## VTaRh6 [P4/mmm, #123]
PET-MAD-S 1.6 (machine-learned potential) results
energy of formation: -0.53 eV/atom

## RhScBr6 [C2, #5]
N12 results
remark: doubtful: it includes the strain energy of another functional's geometry
energy of formation: -1.02 eV/atom

## Mo2BSn [P63/mmc, #194]
r2SCAN+SOC results
energy of formation: -0.10 eV/atom

## AuNiIn [F-43m, #216]
rSCAN results
energy of formation: 0.12 eV/atom

## LiIrTe2 [P63/mmc]
vdW-DF3-opt2 results
energy of formation: -0.30 eV/atom

## CaRh3InGe [P-6m2]
DFT-HSE06 results
energy of formation: -0.67 eV/atom

## TaPt2Ni [I-4m2, #119]
PET-OMat-S (machine-learned potential) results
energy of formation: -0.61 eV/atom

## Ga2SeS [C2/m]
rVV10 results
energy of formation: -0.64 eV/atom